DFT results

crystal & symmetry & case & functional & remark & result \\
\hline
aminated (001)-oriented monoclinic HfO₂ with surface densities of 3.8 nm⁻² for bridging NH₂ and 3.8 nm⁻² for bridging OH & - & surface N atom (bonded to 2 H, and to C of the adsorbate; donating an H bond to O; 1.7 Å above the adsorbate-free surface's top heavy atom) beside reacted W(CO)6 (turned into C6H2NO6W (with NH2 from the slab, on Hf)), coverage 0.95 per nm² & r²SCAN on r²SCAN+rVV10 geometries & the surface is metastable, as it has a lower form; other products may be lower & Bader charge on N in the ground state -1.42 e; Bader charge of N with the core hole (hole charge included) -1.34 e \\
amorphous InGaZnO₄ with 6.9 OH groups/nm² & - & N atom (in C6H17HfN2O; bonded to 2 C and Hf) of the adsorbed product of the step O-Hf(NEtMe)3* + H2O → O-Hf(NEtMe)2(OH)* + HNEtMe (earlier: Hf(NEtMe)4 binds at O-H and loses NEtMe as HNEtMe), coverage 0.86 per nm² & r²SCAN on r²SCAN+rVV10 geometries & one small patch, and a learned potential made the glass; the surface is metastable, as it has a lower form; the product may have lower forms & Bader charge on N in the ground state -1.29 e; Bader charge of N with the core hole (hole charge included) -1.20 e; number of electrons gained by the adsorbate on core-hole formation from Bader analysis, which overestimates the charge transfer 0.19 \\
wurtzite GaN & - & complex of germanium incorporated on the gallium sublattice and lithium incorporated on the gallium sublattice (Ge_Ga–Li_Ga), charge -1 & r2SCAN & - & Bader effective charge of an individual N atom at a distance of 1.2 Å from the defect center -1.64 e; Bader effective charge of an individual N atom at a distance of 2.1 Å from the defect center -1.61 e; avg. Bader charge (2 N sites, 2.6 Å from defect center) -1.65 e; avg. Bader charge (4 Ga sites, 2.7 Å from defect center) 1.61 e; avg. Bader charge (2 N sites, 3.1 Å from defect center) -1.61 e; Bader effective charge of an individual N atom at a distance of 3.4 Å from the defect center -1.65 e \\
h-BN & P63/mmc & B on N's site next to N on B's site, at the measured lattice, charge 0 & r2SCAN & the vacancy's electrons may be shared out unevenly & Bader effective charge of an individual N atom at a distance of 2.5 Å from the defect center -2.18 e; Bader effective charge of an individual B atom at a distance of 2.7 Å from the defect center 2.22 e; Bader effective charge of an individual N atom at a distance of 3.0 Å from the defect center -2.21 e; Bader effective charge of an individual B atom at a distance of 3.1 Å from the defect center 2.21 e; Bader effective charge of an individual N atom at a distance of 3.2 Å from the defect center -2.22 e; Bader effective charge of an individual B atom at a distance of 3.2 Å from the defect center 2.21 e \\
wurtzite AlN & P63mc & Y on Al's site next to interstitial H, charge -1 & r2SCAN & - & avg. Bader charge (3 N sites, 2.1 Å from defect center) -2.27 e; avg. Bader charge (2 Al sites, 2.3 Å from defect center) 2.41 e; avg. Bader charge (2 Al sites, 2.8 Å from defect center) 2.40 e; avg. Bader charge (3 N sites, 2.9 Å from defect center) -2.38 e; Bader effective charge of an individual N atom at a distance of 3.2 Å from the defect center -2.31 e; Bader effective charge of an individual Al atom at a distance of 3.2 Å from the defect center 2.40 e \\
clean Ru(0001) surface & - & N atom (bonded to H and 2 C, and to Ru of the surface) of intact adsorbed HNEt2, coverage 0.99 per nm² & r²SCAN on r²SCAN+rVV10 geometries & - & Bader charge on N in the ground state -1.12 e; Bader charge of N with the core hole (hole charge included) -1.20 e; number of electrons gained by the adsorbate on core-hole formation from Bader analysis, which overestimates the charge transfer 0.47 \\
bare GaAs(110) & - & N atom (bonded to 3 H, and to Ga of the surface) of intact adsorbed NH3, coverage 0.74 per nm² & r²SCAN on r²SCAN+rVV10 geometries & - & Bader charge on N in the ground state -1.30 e; Bader charge of N with the core hole (hole charge included) -1.30 e; number of electrons gained by the adsorbate on core-hole formation from Bader analysis, which overestimates the charge transfer 0.32 \\
amorphous Si₃N₄ surface bearing 4.3 F nm⁻² and 4.3 NH nm⁻² & - & N atom (bonded to 2 C, and to Si of the surface) of intact adsorbed pyridine, coverage 0.86 per nm² & r²SCAN on r²SCAN+rVV10 geometries & one small patch, and a learned potential made the glass; the surface is metastable, as it has a lower form; less sure, as electrons probably drifted into a level that the hole pulls down & Bader charge of N with the core hole (hole charge included) -1.25 e; number of electrons gained by the adsorbate on core-hole formation from Bader analysis, which overestimates the charge transfer 0.17 \\